Relaxed structures from a DFT study of AlH3(N(CH3)3) adsorbed on Al/Rh-terminated RhAl(110) precovered with 15.8 Rh per nm²

They can include metastable forms and reference structures, such as a clean host or a free molecule. Learned potentials proposed many of the starting structures, and made any amorphous part.

A slab (Al33C3H12NRh48), relaxed in rev-vdW-DF2 with the first 32 atoms held:
97
Lattice="10.3569 0 0 -3.4523 9.7646 0 0 0 27.5" pbc="T T F"
Rh 0.863 1.221 6
Al 3.452 1.221 6
Rh 6.042 1.221 6
Al 8.631 1.221 6
Al 0 3.662 6
Rh 2.589 3.662 6
Al 5.178 3.662 6
Rh 7.768 3.662 6
Rh -0.863 6.103 6
Al 1.726 6.103 6
Rh 4.315 6.103 6
Al 6.905 6.103 6
Al -1.726 8.544 6
Rh 0.863 8.544 6
Al 3.452 8.544 6
Rh 6.042 8.544 6
Al 0 0 8.114
Rh 2.589 0 8.114
Al 5.178 0 8.114
Rh 7.768 0 8.114
Rh -0.863 2.441 8.114
Al 1.726 2.441 8.114
Rh 4.315 2.441 8.114
Al 6.905 2.441 8.114
Al -1.726 4.882 8.114
Rh 0.863 4.882 8.114
Al 3.452 4.882 8.114
Rh 6.042 4.882 8.114
Rh -2.589 7.324 8.114
Al 0 7.324 8.114
Rh 2.589 7.324 8.114
Al 5.179 7.324 8.114
Rh 0.875 1.215 10.217
Al 3.468 1.215 10.225
Rh 6.052 1.215 10.216
Al 8.644 1.216 10.223
Al -0.021 3.644 10.193
Al 5.158 3.643 10.191
Rh 2.565 3.662 10.196
Rh 7.743 3.662 10.195
Rh -0.868 6.108 10.186
Rh 4.311 6.108 10.188
Al -1.695 8.538 10.242
Rh 0.894 8.539 10.237
Al 3.482 8.537 10.244
Rh 6.072 8.538 10.238
Al 1.736 6.119 10.258
Al 6.914 6.118 10.259
Rh 0.726 4.878 12.221
Rh 5.904 4.874 12.221
Rh 2.631 0.012 12.268
Rh 7.807 0.014 12.265
Rh 4.284 2.458 12.257
Rh 9.458 2.458 12.254
Rh -2.457 7.33 12.335
Rh 2.714 7.333 12.336
Al 1.701 2.444 12.44
Al 6.878 2.441 12.445
Al 3.307 4.839 12.359
Al 8.487 4.838 12.359
Al 0.071 0.001 12.454
Al 0.164 7.341 12.493
Al 5.339 7.34 12.491
Al 1.801 9.763 12.465
Rh -0.804 5.832 14.31
Rh 4.37 5.829 14.308
Rh 3.005 3.401 14.428
Rh 8.18 3.408 14.429
Rh 1.526 0.964 14.481
Rh 4.128 0.961 14.477
Rh 6.708 0.965 14.493
Rh 9.313 0.965 14.474
Rh 0.419 3.416 14.464
Rh 5.597 3.428 14.467
Rh 1.779 5.726 14.472
Rh 6.958 5.745 14.466
Rh 1.914 8.358 14.63
Rh 4.533 8.45 14.554
Rh 7.091 8.377 14.606
Rh -0.65 8.452 14.555
H 6.741 0.899 16.815
H 1.853 8.612 16.783
H 4.331 8.415 17.015
C 6.629 0.913 17.928
C 1.787 8.69 17.905
C 4.195 8.481 18.12
H 5.75 1.515 18.191
H 0.916 9.307 18.158
H 1.666 7.679 18.315
H 7.531 1.361 18.365
N 3.01 9.305 18.438
H 4.058 7.471 18.527
H 5.087 8.94 18.565
Al 2.804 9.413 20.532
H 4.928 0.55 20.577
H 2.658 7.843 20.829
H 7.658 0.357 20.862

A slab (Al33C3H12NRh48), relaxed in rev-vdW-DF2 with the first 32 atoms held:
97
Lattice="10.3569 0 0 -3.4523 9.7646 0 0 0 27.5" pbc="T T F"
Rh 0.863 1.221 6
Al 3.452 1.221 6
Rh 6.042 1.221 6
Al 8.631 1.221 6
Al 0 3.662 6
Rh 2.589 3.662 6
Al 5.178 3.662 6
Rh 7.768 3.662 6
Rh -0.863 6.103 6
Al 1.726 6.103 6
Rh 4.315 6.103 6
Al 6.905 6.103 6
Al -1.726 8.544 6
Rh 0.863 8.544 6
Al 3.452 8.544 6
Rh 6.042 8.544 6
Al 0 0 8.114
Rh 2.589 0 8.114
Al 5.178 0 8.114
Rh 7.768 0 8.114
Rh -0.863 2.441 8.114
Al 1.726 2.441 8.114
Rh 4.315 2.441 8.114
Al 6.905 2.441 8.114
Al -1.726 4.882 8.114
Rh 0.863 4.882 8.114
Al 3.452 4.882 8.114
Rh 6.042 4.882 8.114
Rh -2.589 7.324 8.114
Al 0 7.324 8.114
Rh 2.589 7.324 8.114
Al 5.179 7.324 8.114
Rh 0.85 1.23 10.178
Rh 6.046 1.226 10.195
Al 5.202 3.649 10.245
Rh 2.616 3.654 10.245
Rh 7.803 3.651 10.246
Rh -0.858 6.097 10.209
Al 1.742 6.1 10.22
Rh 4.322 6.098 10.211
Al 6.917 6.099 10.215
Al -1.743 8.535 10.191
Rh 0.847 8.54 10.192
Al 3.435 8.529 10.188
Rh 6.015 8.545 10.187
Al 3.459 1.244 10.256
Al 8.645 1.236 10.274
Al 0.032 3.647 10.267
Rh 2.429 0.044 12.204
Rh 6.073 4.898 12.246
Rh 7.729 7.349 12.24
Rh 4.192 9.732 12.244
Rh 4.438 2.436 12.346
Rh 0.927 4.925 12.258
Rh 2.556 7.361 12.268
Al 1.562 9.72 12.345
Rh -0.711 2.42 12.381
Al -1.643 4.902 12.423
Al 5.143 7.315 12.413
Al -0.046 7.362 12.422
Al 6.761 9.723 12.35
Al 7.083 2.452 12.499
Al 3.522 4.878 12.454
Al 1.9 2.505 12.624
Rh 6.032 0.968 14.291
Rh 0.927 0.873 14.413
Rh -0.271 5.862 14.449
Rh 7.507 5.868 14.449
Rh 1.23 8.288 14.412
Rh 6.388 8.292 14.382
Rh 3.499 0.84 14.502
Rh 6.177 3.579 14.522
Rh 2.346 5.838 14.467
Rh 4.909 5.848 14.452
Rh -1.343 8.28 14.468
Rh 3.799 8.252 14.482
Rh 8.547 0.835 14.634
Rh 8.684 3.588 14.628
Rh 3.614 3.497 14.666
Rh 0.992 3.611 14.704
H 2.188 3.34 15.831
H 0.933 0.663 16.054
Al -0.348 2.087 16.089
H 8.501 0.688 16.231
H 8.398 3.792 17.88
H 0.443 4.227 18.001
H 7.784 2.131 18.078
N -0.456 2.308 18.093
H 1.577 2.885 18.294
H 9.348 0.286 18.417
C 8.547 2.844 18.414
H 0.744 0.615 18.527
C 0.582 3.278 18.536
C -0.254 1.001 18.771
H 8.463 3.004 19.502
H 0.495 3.439 19.623
H -0.347 1.129 19.863

A slab (Al33C3H12NRh48), relaxed in rev-vdW-DF2 with the first 32 atoms held:
97
Lattice="10.3569 0 0 -3.4523 9.7646 0 0 0 27.5" pbc="T T F"
Rh 0.863 1.221 6
Al 3.452 1.221 6
Rh 6.042 1.221 6
Al 8.631 1.221 6
Al 0 3.662 6
Rh 2.589 3.662 6
Al 5.178 3.662 6
Rh 7.768 3.662 6
Rh -0.863 6.103 6
Al 1.726 6.103 6
Rh 4.315 6.103 6
Al 6.905 6.103 6
Al -1.726 8.544 6
Rh 0.863 8.544 6
Al 3.452 8.544 6
Rh 6.042 8.544 6
Al 0 0 8.114
Rh 2.589 0 8.114
Al 5.178 0 8.114
Rh 7.768 0 8.114
Rh -0.863 2.441 8.114
Al 1.726 2.441 8.114
Rh 4.315 2.441 8.114
Al 6.905 2.441 8.114
Al -1.726 4.882 8.114
Rh 0.863 4.882 8.114
Al 3.452 4.882 8.114
Rh 6.042 4.882 8.114
Rh -2.589 7.324 8.114
Al 0 7.324 8.114
Rh 2.589 7.324 8.114
Al 5.179 7.324 8.114
Rh 0.875 1.215 10.217
Al 3.468 1.216 10.225
Rh 6.052 1.216 10.216
Al 8.644 1.216 10.223
Al -0.021 3.645 10.192
Al 5.158 3.644 10.191
Rh 2.564 3.662 10.196
Rh 7.742 3.663 10.195
Rh -0.868 6.109 10.187
Rh 4.31 6.109 10.187
Al -1.696 8.538 10.242
Rh 0.893 8.539 10.237
Al 3.482 8.538 10.244
Rh 6.072 8.539 10.238
Al 1.736 6.119 10.258
Al 6.914 6.119 10.259
Rh 0.727 4.879 12.221
Rh 5.904 4.875 12.221
Rh 2.63 0.012 12.268
Rh 7.806 0.016 12.265
Rh 4.284 2.459 12.256
Rh 9.458 2.46 12.254
Rh -2.458 7.331 12.335
Rh 2.714 7.335 12.337
Al 1.7 2.445 12.439
Al 6.878 2.442 12.445
Al 3.307 4.84 12.358
Al 8.486 4.84 12.358
Al 0.07 0.002 12.454
Al 0.163 7.342 12.493
Al 5.339 7.34 12.49
Al 1.8 9.764 12.465
Rh -0.805 5.833 14.31
Rh 4.369 5.83 14.308
Rh 3.004 3.403 14.427
Rh 8.18 3.411 14.428
Rh 1.525 0.966 14.48
Rh 4.126 0.962 14.475
Rh 6.708 0.967 14.493
Rh 9.313 0.966 14.473
Rh 0.419 3.417 14.464
Rh 5.596 3.431 14.466
Rh 1.778 5.729 14.472
Rh 6.957 5.748 14.466
Rh 1.914 8.361 14.631
Rh 7.091 8.38 14.606
Rh -0.65 8.453 14.554
Rh 4.533 8.45 14.552
H 6.686 0.969 16.78
H 1.834 8.661 16.779
H 4.31 8.496 17.003
C 6.586 0.993 17.895
C 1.771 8.752 17.9
C 4.181 8.577 18.107
H 0.893 9.362 18.147
H 5.702 1.588 18.158
H 7.487 1.458 18.316
H 1.664 7.746 18.324
N 2.988 9.389 18.42
H 4.061 7.572 18.53
H 5.071 9.054 18.537
Al 2.796 9.518 20.515
H 4.923 0.66 20.562
H 7.655 0.457 20.829
H 2.646 7.95 20.826

A slab (Al33C3H12NRh48), relaxed in rev-vdW-DF2 with the first 32 atoms held:
97
Lattice="10.3569 0 0 -3.4523 9.7646 0 0 0 27.5" pbc="T T F"
Rh 0.863 1.221 6
Al 3.452 1.221 6
Rh 6.042 1.221 6
Al 8.631 1.221 6
Al 0 3.662 6
Rh 2.589 3.662 6
Al 5.178 3.662 6
Rh 7.768 3.662 6
Rh -0.863 6.103 6
Al 1.726 6.103 6
Rh 4.315 6.103 6
Al 6.905 6.103 6
Al -1.726 8.544 6
Rh 0.863 8.544 6
Al 3.452 8.544 6
Rh 6.042 8.544 6
Al 0 0 8.114
Rh 2.589 0 8.114
Al 5.178 0 8.114
Rh 7.768 0 8.114
Rh -0.863 2.441 8.114
Al 1.726 2.441 8.114
Rh 4.315 2.441 8.114
Al 6.905 2.441 8.114
Al -1.726 4.882 8.114
Rh 0.863 4.882 8.114
Al 3.452 4.882 8.114
Rh 6.042 4.882 8.114
Rh -2.589 7.324 8.114
Al 0 7.324 8.114
Rh 2.589 7.324 8.114
Al 5.179 7.324 8.114
Rh 0.874 1.219 10.223
Al 3.471 1.22 10.234
Rh 6.04 1.219 10.205
Al 8.64 1.218 10.218
Al -0.021 3.646 10.202
Al 5.156 3.642 10.185
Rh 2.563 3.659 10.2
Rh 7.741 3.666 10.19
Rh -0.869 6.108 10.186
Rh 4.312 6.109 10.187
Al -1.697 8.54 10.237
Rh 0.891 8.545 10.231
Rh 6.073 8.537 10.238
Al 1.736 6.124 10.257
Al 6.912 6.118 10.26
Al 3.468 8.539 10.255
Rh 7.75 0.06 12.243
Rh 0.743 4.882 12.226
Rh 5.887 4.865 12.222
Rh 2.64 0.001 12.264
Rh 4.314 2.45 12.28
Rh 9.448 2.459 12.256
Al 8.482 4.836 12.345
Al 3.302 4.853 12.343
Rh -2.466 7.342 12.334
Al 6.867 2.454 12.434
Al 0.146 7.332 12.447
Rh 2.67 7.357 12.357
Al -3.406 9.76 12.446
Al 1.707 2.427 12.459
Al 5.311 7.348 12.452
Al 1.783 9.756 12.617
Rh -0.821 5.844 14.28
Rh 4.346 5.852 14.296
Rh 8.154 3.409 14.427
Rh 2.991 3.474 14.421
Rh 1.485 0.908 14.494
Rh 9.331 0.945 14.473
Rh 0.387 3.394 14.461
Rh 5.576 3.498 14.488
Rh 1.725 5.669 14.542
Rh 6.953 5.762 14.457
Rh -0.623 8.439 14.508
Rh 4.529 8.449 14.5
Rh 6.792 1.03 14.598
Rh 4.005 1.107 14.627
Rh 7.075 8.364 14.618
Rh 1.934 8.184 14.84
H 6.792 1.53 16.174
H 3.741 1.13 16.26
Al 5.386 0.265 16.369
H 1.72 8.194 16.501
H 6.287 2.466 18.199
H 7.597 0.423 18.325
H 4.507 2.395 18.298
N 5.479 0.509 18.358
H 3.392 0.251 18.624
H 3.332 8.614 18.561
C 5.44 1.962 18.683
H 0.904 8.516 18.74
C 3.309 9.68 18.825
C 0.877 9.582 18.999
H 5.496 2.098 19.775
H 6.851 0.032 19.917
H 0.932 9.704 20.093

A slab (Al33C3H12NRh48), relaxed in rev-vdW-DF2 with the first 32 atoms held:
97
Lattice="10.3569 0 0 -3.4523 9.7646 0 0 0 27.5" pbc="T T F"
Rh 0.863 1.221 6
Al 3.452 1.221 6
Rh 6.042 1.221 6
Al 8.631 1.221 6
Al 0 3.662 6
Rh 2.589 3.662 6
Al 5.178 3.662 6
Rh 7.768 3.662 6
Rh -0.863 6.103 6
Al 1.726 6.103 6
Rh 4.315 6.103 6
Al 6.905 6.103 6
Al -1.726 8.544 6
Rh 0.863 8.544 6
Al 3.452 8.544 6
Rh 6.042 8.544 6
Al 0 0 8.114
Rh 2.589 0 8.114
Al 5.178 0 8.114
Rh 7.768 0 8.114
Rh -0.863 2.441 8.114
Al 1.726 2.441 8.114
Rh 4.315 2.441 8.114
Al 6.905 2.441 8.114
Al -1.726 4.882 8.114
Rh 0.863 4.882 8.114
Al 3.452 4.882 8.114
Rh 6.042 4.882 8.114
Rh -2.589 7.324 8.114
Al 0 7.324 8.114
Rh 2.589 7.324 8.114
Al 5.179 7.324 8.114
Rh 0.876 1.215 10.218
Al 3.465 1.212 10.227
Rh 6.051 1.215 10.217
Al 8.644 1.216 10.225
Al -0.019 3.646 10.191
Al 5.157 3.644 10.193
Rh 2.565 3.662 10.194
Rh 7.742 3.663 10.192
Rh -0.866 6.108 10.186
Rh 4.311 6.108 10.186
Al -1.696 8.537 10.245
Rh 0.893 8.538 10.238
Al 3.481 8.538 10.243
Rh 6.071 8.54 10.237
Al 1.736 6.119 10.258
Al 6.914 6.12 10.256
Rh 0.735 4.878 12.225
Rh 5.908 4.879 12.221
Rh 7.806 0.013 12.266
Rh 4.278 2.456 12.254
Rh 9.461 2.465 12.25
Al 8.488 4.84 12.349
Rh -2.459 7.326 12.334
Rh 2.717 7.333 12.334
Rh -0.823 9.763 12.28
Al 1.699 2.44 12.44
Al 6.876 2.446 12.436
Al 3.309 4.842 12.355
Al 0.07 0.005 12.454
Al 5.247 0.002 12.465
Al 0.166 7.345 12.507
Al 5.341 7.343 12.488
Rh -0.819 5.832 14.298
Rh 4.365 5.844 14.302
Rh 2.996 3.417 14.418
Rh 8.174 3.415 14.419
Rh 1.526 0.969 14.486
Rh 4.137 0.982 14.486
Rh 6.708 0.977 14.479
Rh 9.314 0.978 14.475
Rh 0.411 3.411 14.467
Rh 5.589 3.425 14.465
Rh 1.762 5.745 14.49
Rh 6.948 5.746 14.477
Rh 1.927 8.379 14.622
Rh 7.086 8.384 14.598
Rh -0.642 8.463 14.585
Rh 4.539 8.463 14.551
H -0.412 7.654 16.589
H 1.894 8.609 16.817
H 1.547 6.144 16.888
C -0.505 7.707 17.713
C 1.723 8.633 17.929
C 1.401 6.229 17.992
H -1.171 6.895 18.034
H -0.933 8.678 17.992
H 1.28 9.602 18.191
H 0.723 5.433 18.325
N 0.819 7.544 18.325
H 2.693 8.514 18.428
H 2.371 6.121 18.492
Al 0.558 7.648 20.422
H -0.067 9.126 20.49
H -0.441 6.402 20.584
H 2.092 7.454 20.849

A slab (Al32Rh48), relaxed in rev-vdW-DF2 with the first 32 atoms held:
80
Lattice="10.3569 0 0 -3.4523 9.7646 0 0 0 27.5" pbc="T T F"
Rh 0.863 1.221 6
Al 3.452 1.221 6
Rh 6.042 1.221 6
Al 8.631 1.221 6
Al 0 3.662 6
Rh 2.589 3.662 6
Al 5.178 3.662 6
Rh 7.768 3.662 6
Rh -0.863 6.103 6
Al 1.726 6.103 6
Rh 4.315 6.103 6
Al 6.905 6.103 6
Al -1.726 8.544 6
Rh 0.863 8.544 6
Al 3.452 8.544 6
Rh 6.042 8.544 6
Al 0 0 8.114
Rh 2.589 0 8.114
Al 5.178 0 8.114
Rh 7.768 0 8.114
Rh -0.863 2.441 8.114
Al 1.726 2.441 8.114
Rh 4.315 2.441 8.114
Al 6.905 2.441 8.114
Al -1.726 4.882 8.114
Rh 0.863 4.882 8.114
Al 3.452 4.882 8.114
Rh 6.042 4.882 8.114
Rh -2.589 7.324 8.114
Al 0 7.324 8.114
Rh 2.589 7.324 8.114
Al 5.179 7.324 8.114
Rh 0.874 1.215 10.217
Al 3.466 1.216 10.225
Rh 6.053 1.216 10.217
Al 8.644 1.216 10.226
Al -0.021 3.644 10.191
Al 5.158 3.645 10.191
Rh 2.564 3.663 10.195
Rh 7.743 3.663 10.195
Rh -0.868 6.109 10.186
Rh 4.31 6.109 10.186
Al -1.696 8.538 10.242
Rh 0.893 8.539 10.238
Al 3.483 8.538 10.243
Rh 6.071 8.539 10.239
Al 1.735 6.119 10.258
Al 6.914 6.119 10.258
Rh 0.726 4.876 12.222
Rh 5.904 4.877 12.222
Rh 2.628 0.01 12.269
Rh 7.807 0.01 12.27
Rh 4.283 2.46 12.254
Rh 9.461 2.461 12.254
Rh -2.458 7.33 12.336
Rh 2.72 7.329 12.335
Al 1.702 2.444 12.44
Al 6.88 2.445 12.441
Al 3.307 4.839 12.359
Al 8.486 4.84 12.358
Al 0.07 0.004 12.456
Al 5.248 0.004 12.455
Al 0.165 7.342 12.496
Al 5.343 7.343 12.497
Rh -0.806 5.833 14.31
Rh 4.371 5.835 14.309
Rh 3.004 3.409 14.426
Rh 8.182 3.411 14.427
Rh 1.519 0.966 14.48
Rh 4.124 0.965 14.476
Rh 6.698 0.967 14.482
Rh 9.303 0.967 14.477
Rh 0.419 3.418 14.466
Rh 5.598 3.42 14.464
Rh 1.777 5.742 14.471
Rh 6.956 5.742 14.47
Rh 1.902 8.377 14.604
Rh 7.079 8.375 14.604
Rh -0.657 8.453 14.559
Rh 4.522 8.455 14.561
